| Compound | Case | Theory | Remark | Vacancy-filling energy per H relative to H2 gas, with charge +2 empty and +1 filled and the Fermi energy at the conduction-band minimum (negative if favorable) [eV] |
|---|---|---|---|---|
| O vacancy holding one H in amorphous In-W oxide (In:W = 5:1) | average over sites | HSE06 (relaxed in HSE06) | a learned potential made the glass; not checked against measurements; only 6 of 12 sites gave a value | -0.60 |
| O vacancy holding one H in amorphous In-Si oxide (In:Si = 14:1) | average over sites | HSE06 (relaxed in HSE06) | a learned potential made the glass; not checked against measurements | 0.13 |